{"compound": "(211)-oriented chalcopyrite AgGaS2 surface", "space_group": "I-42d", "method": "r2SCAN+rVV10", "surface energy [J m-2]": 0.71}
{"compound": "(110)-oriented Ga2Te5 surface", "space_group": "I4/m", "method": "r²SCAN", "surface energy [J m-2]": 0.22}
{"compound": "(110)-oriented CsSb2S4 surface", "space_group": "P-1", "method": "r2SCAN+rVV10", "surface energy [J m-2]": 0.31}
{"compound": "(221)-oriented CsCl-type MgPd surface", "method": "r²SCAN", "surface energy [J m-2]": 1.37}
{"compound": "(11-20)-oriented Fe8Al3 surface", "space_group": "R-3m", "method": "r²SCAN", "surface energy [J m-2]": 2.16}
{"compound": "(01-12)-oriented MgIn2SnO6 surface", "space_group": "R3", "method": "r²SCAN", "surface energy [J m-2]": 1.43}
{"compound": "(010)-oriented Cu2GeSeS2 surface", "space_group": "Cmc2_1", "method": "r²SCAN", "surface energy [J m-2]": 0.34}
{"compound": "(110)-oriented U3Co2Si7 surface", "space_group": "Cmmm", "method": "r²SCAN", "surface energy [J m-2]": 1.61}
{"compound": "(001)-oriented NdAu2Al2 surface", "space_group": "P4/nmm", "method": "r²SCAN", "surface energy [J m-2]": 1.44}
{"compound": "(101)-oriented Tl24CaHg7Br40 surface", "space_group": "I-4m2", "method": "r²SCAN", "remark": "perhaps lowered by a distortion", "surface energy [J m-2]": 0.15}
{"compound": "(10-2)-oriented Zr4Cu2In5 surface", "space_group": "P2/m", "method": "r²SCAN", "surface energy [J m-2]": 1.29}
{"compound": "(100)-oriented SrAl4O7 surface", "space_group": "C2/c", "method": "r²SCAN", "surface energy [J m-2]": 1.23}
{"compound": "CaNi2Ge2", "space_group": "I4/mmm", "system": "(102) surface, no spin", "method": "r²SCAN", "surface energy [J m-2]": 1.19}
{"compound": "(20-1)-oriented VP2O7 surface", "space_group": "C2/c", "method": "r2SCAN+U", "surface energy [J m-2]": 0.79}
{"compound": "(10-10)-oriented kagome FeSn surface", "space_group": "P6/mmm", "method": "r²SCAN", "surface energy [J m-2]": 1.02}
{"compound": "(010)-oriented Na6GaAs3 surface", "space_group": "P-1", "method": "r2SCAN+rVV10", "surface energy [J m-2]": 0.53}